BeCd2SeTe2 (Imm2) (on the lattice of BeZn2SeTe2) was studied in mBJ (remark: doubtful), where its direction-averaged hole mass mh (harmonic mean) equals 0.366 m0.

Within r2SCAN, Li2CdSiS2Se2 (Cc) (+1.5% biaxial strain in the (001) plane, other dimensions held) is found to have a direction-averaged hole mass mh (harmonic mean) of 0.902 m0, a strain energy of 2.786 meV atom⁻¹ and an average in-plane stress (tensile positive) of 1.421 GPa.

YInF6 (R-3, rhombohedral) was studied in LDA (remark: doubtful: it relaxed to a cell whose proportions differ from the given one's by over 8%), where its direction-averaged hole mass mh (harmonic mean) equals 2.557 m0, its isotropic shear modulus μ (Hill approximation) equals 17.69 GPa, its VRH-averaged elastic modulus E equals 47.70 GPa, its C11 equals 64.44 GPa and its C12 equals 37.54 GPa.

Within WC, Cu2NbVO6 (R3, rhombohedral) (-4.5% uniaxial strain along [0001]) (remark: doubtful) is found to have a direction-averaged hole mass mh (harmonic mean) of 2.683 m0.